Computed values

LAK run on wurtzite AlSb [P63mc], (10-10) surface, 15.0 Å film finished: electron affinity χ = 3.63 eV [experiment: AlSb (zincblende, F-43m): electron affinity 3.65 eV]
PBEsol run on cristobalite-type GeO2 [P4_12_12], (100) facet, film 5.0 angstroms in thickness finished: electron affinity χ = 5.01 eV
HSE06@PBE run on GaAlAsSb [Cm], (010) surface, 4.2 Å film finished: electron affinity χ = 3.45 eV
WC run on tetragonal Li4NH [I4_1/a], (001) facet, film 7.4 angstroms in thickness finished: electron affinity χ = 1.38 eV
PBE run on diamond cubic Si [Fd-3m], (110) surface, 5.8 Å film, hydrogen-capped finished: electron affinity χ = 3.38 eV
PBEsol+U run on cuprite (Cu2O), (111) facet, film 12.2 angstroms in thickness finished: electron affinity χ = 4.39 eV [experiment: Cu2O (Pn-3m): electron affinity 3.1 eV (approximate value)]
PBEsol+D3 run on cubic aluminum nitride AlN [Fm-3m], (001) facet, film 6.1 angstroms in thickness finished: electron affinity χ = 1.61 eV [experiment: AlN (phase not stated): electron affinity 1.9 eV (clean surface, approximate)]
r2SCAN run on trigonal hafnium zirconium sulfide HfZr2S6 [P-3m1], (0001) facet, film 8.7 angstroms in thickness finished: electron affinity χ = 4.71 eV
PBEsol run on trigonal strontium aluminum silicide SrAl2Si2 [P-3m1], (11-20) facet, film 8.4 angstroms in thickness finished: electron affinity χ = 3.29 eV
r2SCAN run on cubic calcium chloride CaCl2 [Fm-3m], (110) facet, film 9.4 angstroms in thickness finished: electron affinity χ = 1.41 eV
HSE03 run on indium gallium telluride In5GaTe6, isolated sheet finished: electron affinity χ = 3.78 eV
r2SCAN+D3(BJ) run on hexagonal ordered GaSe0.5S0.5 [P6_3mc], isolated sheet, 1-layer (remark: doubtful) finished: electron affinity χ = 3.48 eV
HSE06+D3(BJ) run on zinc blende SnC [F-43m], (110) facet, 5.3 Å thick hydrogen-passivated film finished: electron affinity χ = 2.07 eV
PBE+D3(BJ)-ATM run on rock-salt KCl [Fm-3m], (110) surface, 20.3 Å film finished: electron affinity χ = 1.38 eV [experiment: KCl (Fm-3m): electron affinity 0.413 eV]
HSE06@PBE run on beta-Si3N4 [P6_3/m], (0001) facet, film 5.9 angstroms in thickness finished: electron affinity χ = 3.48 eV [experiment: Si3N4 (amorphous): electron affinity 2.1 eV]
PBE+D3(BJ) run on zinc blende CuCl, (110) facet, film 13.4 angstroms in thickness (remark: doubtful: the cells may differ in a second way, such as a distortion that only some of them made, so their differences needn't come from the stated change) finished: electron affinity χ = 4.00 eV